DFT results

Calculations on a neutral missing B atom (next to 1 As, 2 P and 1 Sb) in B4PAs2Sb [#8] (vs. pure elements, 48 atoms/cell) with OFR2 (remark: doubtful: it includes the strain energy of another functional's geometry) yield a ΔEf of 2.18 eV.